Calculated properties

When a (010)-oriented Li2TaO3 surface (space group C2/m, monoclinic) (8.8 Å thick film) is calculated with LAK, the electron affinity is 2.52 eV.

We ran rev-vdW-DF2 on a 2D form of 2H-WTe2 (1-layer) and found that its electron affinity is 3.79 eV.

When a sheet of Ga6Te5Se (space group Cm) (1 layer) is calculated with r²SCAN+D4 (remark: doubtful), the electron affinity is 3.48 eV.

When a 2D form of ordered Zr0.75Ti0.25Se2 (space group R-3m, rhombohedral) (1-layer) is calculated with rVV10, the electron affinity is 5.45 eV.

We ran MS1 on a (001)-oriented ordered Ge0.2Si0.8 surface (space group I4_1/amd, tetragonal) (6.8-Å-thick slab passivated with hydrogen) and found that its electron affinity is 3.35 eV.

When a (110)-oriented RbIn4I5 surface (space group I4/m, tetragonal) (7.7 Å thick film) is calculated with DFT (LDA), the electron affinity is 3.09 eV.

We ran DFT-HSE06 on a (11-20)-oriented HgInPSe surface (space group R3m, rhombohedral) (10.5 Å thick film) and found that its electron affinity is 4.31 eV.

When a (010)-oriented Sn6SSe5 surface (space group C2/m, monoclinic) (12.6 Å thick film) is calculated with DFT-r2SCAN, the electron affinity is 3.77 eV.

We ran DFT-r2SCAN on a (11-20)-oriented BaZn2Sb2 surface (space group P-3m1, trigonal) (4.5 Å thick film) and found that its electron affinity is 2.63 eV.

When a (010)-oriented Cd2HgSeTe2 surface (space group Cm, monoclinic) (9.0 Å thick film) is calculated with DFT-r2SCAN, the electron affinity is 4.07 eV.

We ran SCAN+rVV10 on a 2D form of ScOBr (space group Pmmn, orthorhombic) (1-layer) and found that its electron affinity is 3.82 eV.

When the (100) surface of In2Al3P2As3 (space group C2) (13.6 Å film) is calculated with vdW-DF, the electron affinity is 3.24 eV.

When a (100)-oriented GaI2 surface (space group C2, monoclinic) (16.5 Å thick film) is calculated with DFT-r2SCAN, the electron affinity is 3.84 eV.

When the (001) facet of tolovkite (IrSbS) (space group P2_13, cubic) (6.0 Å thick film) is calculated with DFT-r2SCAN, the electron affinity is 4.49 eV.

We ran HISS+SOC on a 2D form of ordered W0.4Mo0.6S2 (space group Cm, monoclinic) (2L) (remark: doubtful) and found that its electron affinity is 4.25 eV.

We ran HSE06+D3 on a sheet of SbSe2 (space group C2/m) (4 layers) and found that its electron affinity is 3.81 eV.

When a 2D form of ZrSn3Se8 (space group P2/m, monoclinic) (2L) is calculated with DFT (LDA), the electron affinity is 6.12 eV.

We ran DFT-r2SCAN on a (11-20)-oriented ordered Ba0.5Sr0.5O surface (space group P-6m2, hexagonal) (3.6 Å thick film) and found that its electron affinity is 0.74 eV.

We ran DFT-HSE06 on a (110)-oriented ordered Rb0.2K0.8F surface (space group C2/m, monoclinic) (10.8 Å thick film) and found that its electron affinity is 0.83 eV.

When a (11-20)-oriented HgZn4S2Te3 surface (space group R3m, rhombohedral) (4.1 Å thick film) is calculated with r²SCAN+rVV10, the electron affinity is 3.21 eV.

We ran DFT-PBEsol on a (100)-oriented dittmarite-type KH2NiPO5 surface (5.5 Å thick film) and found that its electron affinity is 4.00 eV.

When a (110)-oriented Cs2SrZn2Se4 surface (space group C2/m, monoclinic) (12.2 Å thick film) is calculated with WC, the electron affinity is 2.50 eV.

We ran HSE06+D3(BJ) on a 2D form of Hf3S2SeTe3 (space group P31m, trigonal) (2L) (remark: doubtful: this k-mesh is coarse for a metal) and found that its electron affinity is 4.60 eV.

We ran HISS on the (100) surface of K2CdCl4 (space group C2/m) (11.5 Å film) and found that its electron affinity is 1.85 eV.

We ran AM05 on a (001)-oriented InI2 surface (space group Pnna, orthorhombic) (11.0 Å thick film) and found that its electron affinity is 3.86 eV.

When the (010) surface of Rb3LaCl6 (space group C2/m) (12.0 Å film) is calculated with DFT-r2SCAN, the electron affinity is 2.52 eV.

When the (11-20) surface of ZnGaAsS (space group R3m) (17.6 Å film) is calculated with DFT-PBEsol, the electron affinity is 3.89 eV.

When a (11-20)-oriented Cd3ZnSTe3 surface (space group R3m, rhombohedral) (6.6 Å thick film) is calculated with HSE12, the electron affinity is 3.43 eV.

We ran r²SCAN+D3(BJ)-ATM on a (100)-oriented BaTiO3 surface (space group C2/m, monoclinic) (12.9 Å thick film) and found that its electron affinity is 1.46 eV. In the lab, BaTiO3 (phase not stated) shows an electron affinity of 3.82 eV (conduction band minimum relative to vacuum).

We ran DFT-r2SCAN on the (100) surface of Sn2GeSiO8 (space group Imm2) (9.7 Å film) and found that its electron affinity is 5.61 eV.

We ran DFT-PBEsol on a (100)-oriented NaLiTe surface (space group Pnma, orthorhombic) (11.4 Å thick film) and found that its electron affinity is 3.74 eV.

When a 2D form of GaAlSe3 (space group Cmc2_1, orthorhombic) (3L) is calculated with TASK, the electron affinity is 3.33 eV.